ZnNi8Co2 in #12 by DFT (PBEsol) → bulk modulus 220 GPa
SnZrS2Se2 in #8 by r2SCAN meta-GGA (remark: doubtful: it includes the strain energy of another functional's geometry) → formation energy -1.02 eV per atom
ScHfIrPd in F-43m, (110) surface, 9.2 Å film by r2SCAN meta-GGA → work function 3.91 eV
(110) PtCoFe2B2 surface in #42, 3.7 Å film by HSE06 hybrid DFT → net magnetic moment 1.27 μB per atom
NbZrCN in #99 by HSE06 hybrid DFT → formation energy -1.16 eV per atom
hafnium lead carbide MAX phase, N_C, 1 in 8 by r2SCAN+SOC → density of states within about 0.4 eV of the Fermi level 0.371 states/eV per atom
SnIn2CdAs2P2 in #42 by PET-OMat-S (machine-learned potential) → formation energy -0.17 eV per atom
(010) RbFrO4 surface in #12, 6.4 Å film by r2SCAN meta-GGA → surface energy 0.28 J/m²
VMo3S3Se5 in #156, Ti_Mo (site 1 of 3), 1 in 9 by HSE06 hybrid DFT (remark: doubtful: it includes the strain energy of another functional's geometry) → substitution energy -0.30 eV
Sr2AlNbO6 in I4/m, neutral Sr vacancy, 40-atom cell by DFT (PBEsol) → calculated widest gap near the Fermi level 3.155 eV, calculated gap between filled and empty levels 0.000 eV
Al7Cu2Sc3 in #12, Sn_Al (6-fold site), 1 in 21 by r2SCAN meta-GGA → lattice constant a 9.216 Å, lattice constant b 5.321 Å, lattice constant c 8.850 Å, mean distance from the doped site to its 6 nearest neighbours 2.764 Å, change in volume per atom 1.210 %
InAu4 in #87 by r2SCAN meta-GGA → formation energy -0.11 eV per atom
(010) Pd5V surface in #65, 17.1 Å film by DFT (PBEsol) → net magnetic moment 0.07 μB per atom
V2WO5N in #35, close pair by OFR2 (remark: doubtful: it includes the strain energy of another functional's geometry) → interaction energy of the pair (negative for attraction) 0.047 eV
Ni3PtCo2 in #12, Vac_Pt^{×}, 36-atom cell by DFT (PBEsol) → density of states within about 0.4 eV of the Fermi level 1.245 states/eV per atom, spin polarisation near the Fermi level -63.35 %, net spin moment of the cell 34.41 μB, largest spin moment on one atom 1.832 μB
SrCF in #12 by DFT (PBEsol) → lowest optical phonon at the zone centre (negative if imaginary) 77.79 cm⁻¹
DyTaO4 in P2/c, (010) surface, 5.4 Å film by DFT (PBEsol) (remark: not the ground state) → work function 5.72 eV
VTe2 (vanadium ditelluride) in #160, two-dimensional crystal, 2 layers by r2SCAN+D3(BJ) (remark: doubtful) → ionization potential 5.17 eV
CoMnBaP2 in #119 by SOGGA11 → density of states within about 0.4 eV of the Fermi level 0.727 states/eV per atom
chalcopyrite cadmium tin arsenide, Ag_Sn, 1 in 8 by HSE06 hybrid DFT → calculated gap between filled and empty levels 0.000 eV
AgCuAl2Se4 in I-42m, (100) surface, 14.0 Å film by DFT (PBEsol) → surface energy 0.95 J/m²
Al3Co4Ti in #139 by DFT (PBEsol) → density of states within about 0.4 eV of the Fermi level 0.595 states/eV per atom, spin polarisation near the Fermi level 19.79 %, largest spin moment on one atom 0.267 μB
AgYSe2 in #19, Hf_Y, 1 in 8 by HSE06 hybrid DFT → calculated widest gap near the Fermi level 1.649 eV, calculated gap between filled and empty levels 0.000 eV
Ni6ScGe4 in #187, Sn_Ge (9-fold site), 1 in 12 by r2SCAN+SOC (remark: doubtful: it includes the strain energy of another functional's geometry) → substitution energy 1.15 eV